Computed values

Compound, Symmetry, System, Theory, Remark, Result
rhombohedral GaPd₂La, #166, -, DFT-PBEsol, without LO-TO splitting, maximum zone-center phonon frequency (no LO-TO splitting) 198 cm^-1
trigonal In₃N₂P, #156, +2% uniaxial strain along [11-20], DFT-PBEsol, -, lowest Γ-point phonon frequency excluding acoustic modes (imaginary reported as negative) 33.80 cm^-1
CaFeRuGe2, I-4m2, -, DFT-r2SCAN, -, lowest Γ-point phonon frequency excluding acoustic modes (imaginary reported as negative) 113.6 cm^-1
cubic AlFe₃, #225, "+3.6% biaxial strain in the (111) plane, other dimensions held", DFT-HSE06, -, lowest Γ-point phonon frequency excluding acoustic modes (imaginary reported as negative) 172.3 cm^-1